{"formula": "nitrogen incorporated in place of oxygen in an amorphous oxide of In, Ga and Zn in the atomic ratio 1:1:4", "case": "at the oxygen position bound to zinc at 1.87, 1.92 and 1.93 Å and to indium at 2.24 Å before defect formation", "xc": "DFT-r2SCAN", "remark": "a learned potential made the glass; not checked against measurements, and a related check on crystals missed; one site in one model; in a larger cell the conduction band may take its electrons", "E(+/-) - E_VBM [eV]": 0.70}
{"formula": "cubic Mg1 O1", "sg": "Fm-3m, #225", "case": "Fe_i", "xc": "DD-RSH-CAM", "remark": "a lower state may be missing; less sure for a partly filled d or f shell; the host's gap may be too wide; this method missed its lab check", "E(3+/2+) - E_VBM [eV]": 2.70, "E_CBM - E(3+/2+) [eV]": 5.83, "E(2+/+) - E_VBM [eV]": 5.62, "E_CBM - E(2+/+) [eV]": 2.91, "E(+/0) - E_VBM [eV]": 7.49, "E_CBM - E(+/0) [eV]": 1.04}
{"formula": "In on W's site in free-standing monolayer 2H-WSe2", "xc": "dielectric-dependent range-separated hybrid r2SCAN", "remark": "such values missed their lab check", "E(+/0) - E_VBM [eV]": 0.32, "E_CBM - E(+/0) [eV]": 2.25, "(+1/0) charge transition level relative to the vacuum level [eV]": -5.44, "E(0/-) - E_VBM [eV]": 1.47, "E_CBM - E(0/-) [eV]": 1.11, "(0/-1) charge transition level relative to the vacuum level [eV]": -4.30}
{"formula": "wurtzite GaN", "case": "Rh_Ga, minimum-energy configuration at every charge state", "xc": "DFT-HSE06", "remark": "not checked against measurements", "E(+/0) - E_VBM [eV]": 1.45, "rate of change with pressure of E_T − E_V for the (+1/0) level [meV/GPa]": 5, "∂(E_CBM − ε(+1/0))/∂P [meV/GPa]": 33}
{"formula": "hexagonal La2O3", "case": "Ti_i", "xc": "DD-RSH-CAM", "remark": "a lower state may be missing; less sure for a partly filled d or f shell; r2SCAN misplaces the host's 4f levels; the host's gap may be too wide; this method missed its lab check", "E(4+/2+) - E_VBM [eV]": 3.76, "E_CBM - E(4+/2+) [eV]": 2.52, "E(2+/+) - E_VBM [eV]": 4.91, "E_CBM - E(2+/+) [eV]": 1.38}
{"formula": "β-Ga2O3", "case": "C_O, minimum-energy configuration at every charge state", "xc": "DFT-r2SCAN", "remark": "not checked against measurements", "E(4+/0) - E_VBM [eV]": 1.34, "rate of change with pressure of E_T − E_V for the (+4/0) level [meV/GPa]": -6, "∂(E_CBM − ε(+4/0))/∂P [meV/GPa]": 51}
{"formula": "additional Co atom in porous low-k organosilicate (SiCOH) containing two CH3 groups for every three Si", "case": "cell average, taking the minimum-energy configuration from each cell", "xc": "DD-PBE0 on r2SCAN geometries", "remark": "not checked against measurements; the glass is a bond-switching model; this method may prefer other sites", "E(+/0) - E_VBM [eV]": 6.65, "E(0/-) - E_VBM [eV]": 8.21}
{"formula": "diamond cubic Si", "sg": "Fd-3m", "case": "Bi on Si's site, net spin 0 μB at charge +1 and 1 μB at charge 0", "observed": "Si (Fd-3m): defect level below the conduction band 0.071 eV (for Bi, donor, substitutional, 1s(A1) ground state); Si (diamond, Fd-3m): defect level below the conduction band 0.069 eV (for Bi, 300 K, donor)", "xc": "DFT-HSE06", "remark": "depends on the cell's size", "E(+/0) - E_VBM [eV]": 1.11, "E_CBM - E(+/0) [eV]": 0.03}
{"formula": "sinoite (Si2ON2)", "case": "Ru_Si", "xc": "DD-RSH-CAM", "remark": "less sure for a partly filled d or f shell; the host's gap may be too wide", "E(+/0) - E_VBM [eV]": 2.09, "E_CBM - E(+/0) [eV]": 6.01, "E(0/-) - E_VBM [eV]": 4.30, "E_CBM - E(0/-) [eV]": 3.81, "E(-/2-) - E_VBM [eV]": 5.98, "E_CBM - E(-/2-) [eV]": 2.13}
{"formula": "Ga on N's site in free-standing monolayer h-BN", "xc": "DFT-HSE06", "remark": "such values missed their lab check", "E(+/0) - E_VBM [eV]": 1.58, "(+1/0) charge transition level relative to the vacuum level [eV]": -4.99, "E(0/-) - E_VBM [eV]": 4.62, "(0/-1) charge transition level relative to the vacuum level [eV]": -1.95}
{"formula": "adatom of H on the Se face on free-standing monolayer MoSSe (Janus 2H)", "xc": "DFT-HSE06", "remark": "the same atoms are lower as another defect; such values missed their lab check", "E(+/0) - E_VBM [eV]": 0.87, "E_CBM - E(+/0) [eV]": 1.24, "(+1/0) charge transition level relative to the vacuum level [eV]": -5.20, "E(0/-) - E_VBM [eV]": 1.81, "E_CBM - E(0/-) [eV]": 0.30, "(0/-1) charge transition level relative to the vacuum level [eV]": -4.26}
{"formula": "substitutional CH on the Se site in freestanding single-layer 1T-PtSe2", "xc": "rev-vdW-DF2", "remark": "such values missed their lab check", "E(+/0) - E_VBM [eV]": -0.16, "E_CBM - E(+/0) [eV]": 1.46, "(+1/0) charge transition level relative to the vacuum level [eV]": -6.02, "E(0/-) - E_VBM [eV]": 0.62, "E_CBM - E(0/-) [eV]": 0.68, "(0/-1) charge transition level relative to the vacuum level [eV]": -5.24}
{"formula": "4H-SiC", "case": "Pt_i, total spin moment of 0 μB in the +2 charge state and 1 μB in the +1 charge state", "xc": "DFT-r2SCAN", "remark": "this method missed its lab check", "E(2+/+) - E_VBM [eV]": 0.31, "E_CBM - E(2+/+) [eV]": 2.29}
{"formula": "N interstitial inside the layer of free-standing monolayer 2H-WS2", "xc": "dielectric-dependent range-separated hybrid r2SCAN", "remark": "the same atoms are lower as another defect; such values missed their lab check", "E(+/0) - E_VBM [eV]": 0.34, "E_CBM - E(+/0) [eV]": 2.58, "(+1/0) charge transition level relative to the vacuum level [eV]": -6.09, "E(0/-) - E_VBM [eV]": 2.06, "E_CBM - E(0/-) [eV]": 0.87, "(0/-1) charge transition level relative to the vacuum level [eV]": -4.38}
{"formula": "HfO2", "sg": "Pca21", "case": "interstitial Ru", "xc": "DFT-HSE06", "remark": "a lower state may be missing; less sure for a partly filled d or f shell; an unsure finite-size correction; the carriers may be the host's own; a charge may not be stable; the host's gap may be too narrow; this method missed its lab check", "E(5+/4+) - E_VBM [eV]": 0.41, "E_CBM - E(5+/4+) [eV]": 5.66}
{"formula": "substitutional Cl at the N site in a freestanding β-ZrNCl monolayer", "xc": "rev-vdW-DF2", "remark": "depends on the cell's size; a carrier spreads over the cell; such values missed their lab check", "E(2+/+) - E_VBM [eV]": 1.00, "E_CBM - E(2+/+) [eV]": 0.91, "(+2/+1) charge transition level relative to the vacuum level [eV]": -5.87}